Simulation summary

Compound	Space group	Case	Method	Remark	Result
zircon-type HoAsO$_{4}$	-	cerium substitutional on holmium (CeHo)	r²SCAN with HSE06 band edges	4f levels left out	(+1/0) thermodynamic transition level above the valence band edge 3.22 eV; (+1/0) thermodynamic transition level below the conduction band edge 2.85 eV; (0/-2) thermodynamic transition level above the valence band edge 5.40 eV; (0/-2) thermodynamic transition level below the conduction band edge 0.67 eV; (-2/-3) thermodynamic transition level above the valence band edge 5.99 eV; (-2/-3) thermodynamic transition level below the conduction band edge 0.08 eV
YPS	Pnma	vacancy on the sulfur sublattice (VS), site 4c at 0.49 0.25 0.69	HSE06	further charges may be stable	(+2/+1) thermodynamic transition level above the valence band edge 0.75 eV; (+2/+1) thermodynamic transition level below the conduction band edge 0.15 eV
Ca4Ta2O9	P21/c	F on O's site, site 4e at 0.2 0.7 0.63	r²SCAN with HSE06 band edges	further charges may be stable	(+1/0) thermodynamic transition level above the valence band edge 4.83 eV; (+1/0) thermodynamic transition level below the conduction band edge 0.75 eV
UO$_{2}$Cl$_{2}$	Pnma	interstitial chlorine (Cl$_\text{i}$)	DD-RSH-CAM	further charges may be stable	(+3/+1) thermodynamic transition level above the valence band edge 0.95 eV; (+3/+1) thermodynamic transition level below the conduction band edge 4.44 eV; (+1/0) thermodynamic transition level above the valence band edge 2.76 eV; (+1/0) thermodynamic transition level below the conduction band edge 2.63 eV; (0/-1) thermodynamic transition level above the valence band edge 3.04 eV; (0/-1) thermodynamic transition level below the conduction band edge 2.34 eV